Calculated properties

VPd5As (space group P4/mmm), neutral missing arsenic atom (Va(As)), 28-atom cell, from the pure elements; DFT-PBEsol; energy of formation: 1.75 eV
low quartz (silica), germanium-on-oxygen substitution (GeO), 1 in 18; rev-vdW-DF2; calculated largest eigenvalue gap in the neighborhood of the Fermi level: 2.667 eV; calculated energy separation between the highest filled and lowest empty states: 1.093 eV; vs experiment: undoped SiO2 (hexagonal, P3121): band gap 8.9 eV (direct)
CoAsO4 (space group C2/m); r2SCAN+D3(BJ) (remark: doubtful); hole effective mass (harmonic mean over directions): 4.154 mₑ
stannite Cu2HgSiTe4 (space group I-42m), molybdenum-on-mercury substitution (MoHg), 1 in 4; DFT-r2SCAN (remark: doubtful: the run may have ended in a false, metastable or unconverged electronic or spin state); lattice constant a: 6.139 Å; c lattice constant: 11.80 Å; average bond length at the dopant site (4 nearest neighbors): 2.660 Å; per-atom volume change ΔV/V0: -0.814 %
(100)-oriented SrAg2SbAs surface (space group P4/nmm), 4.6 Å film; DFT-PBEsol; electron work function: 4.20 eV
Pt12GaSn3 (space group P4/mmm), neutral tin-on-platinum antisite (SnPt) (site 2 of 5), 32-atom cell; DFT-r2SCAN; average outward movement of the atoms coordinating the defect site: -0.012 Å; greatest distance moved by any host atom: 0.039 Å
Ru2CuAl6 (space group C2/m); MACE-MPA-0 (machine-learned potential); atomic volume: 13.9 A^3/atom
SrCuGe (space group P2_13); PET-MAD-S 1.6 (machine-learned potential); formation energy per atom: -0.45 eV per atom
Sr2MgAu4Ge3 (space group P-4m2); DFT-r2SCAN; electronic DOS in a window of about ±0.4 eV centered on the Fermi energy: 0.383 states/eV per atom
Ti5Ge3 (space group Fmmm); DFT-r2SCAN; electronic DOS in a window of about ±0.4 eV centered on the Fermi energy: 0.990 states/eV per atom
(110)-oriented Cs2Ga2As2O surface (space group C2/m), 7.6 Å film; DFT-PBEsol; E_surf: 0.35 J m-2
NbTeI3 (space group P2/c), sheet, 2 layers; rev-vdW-DF2; calculated Eg: 0.47 eV
La3FeAl3Si2 (space group P31m), arsenic-on-silicon substitution (AsSi), 1 in 6; r2SCAN+rVV10; electronic DOS in a window of about ±0.4 eV centered on the Fermi energy: 0.489 states/eV per atom
TiNiC (space group P-62m); DFT-r2SCAN (remark: doubtful: the average over energy may be far from the value at the Fermi level itself, and can even change the other way); electronic DOS in a window of about ±0.4 eV centered on the Fermi energy: 0.473 states/eV per atom
strontium orthogermanate (space group P2_1/c), iron-on-germanium substitution (FeGe), 1 in 4; DFT-r2SCAN; total spin magnetic moment of the cell: 3.998 μB; max. atomic spin moment ms: 3.100 μB
(11-20)-oriented Ru3Ni surface (space group P-6m2), 5.3 Å film; DFT-PBEsol; electronic DOS in a window of about ±0.2 eV centered on the Fermi energy: 1.559 states/eV per atom; electron spin polarization in an energy window around EF: -4.59 %; max. atomic spin moment ms: 0.421 μB
IrRh3 (space group I4/mmm), (100) surface, 9.5 Å film; DFT (LDA); electron work function: 5.58 eV
CrNi3S4 (space group P-43m); DFT-HSE06 (remark: doubtful); max. atomic spin moment ms: 1.571 μB
Hf5Mo5Ge6 (space group P321), silicon-on-germanium substitution (SiGe) (next to 2 Ge, 5 Hf and 4 Mo), 1 in 12; DFT-r2SCAN; electronic DOS in a window of about ±0.4 eV centered on the Fermi energy: 0.609 states/eV per atom
Sc5Co4Cu (space group P4/mmm); optB88-vdW (remark: doubtful: it includes the strain energy of another functional's geometry); formation energy per atom: -0.43 eV per atom
(110)-oriented MgY2Sc surface (space group P4mm), 9.9 Å film; DFT-PBEsol; electron work function: 3.16 eV
(100)-oriented MgPbS2 surface (space group C2/m), 22.5 Å film; r2SCAN+rVV10 (remark: doubtful: it includes the strain energy of another functional's geometry); E_surf: 0.34 J m-2
B20 cobalt monosilicide, gold-on-silicon substitution (AuSi), 1 in 16; vdW-DF-cx (remark: doubtful: it includes the strain energy of another functional's geometry); substitutional energy: 3.09 eV
Mg8SiGe3 (space group Pm-3m), bismuth-on-germanium substitution (BiGe), 1 in 6; DFT-r2SCAN; substitutional energy: 0.75 eV